First-principles data

Li2Pd3Sn2 (R3m) by r2SCAN+rVV10 → bulk modulus B 97 GPa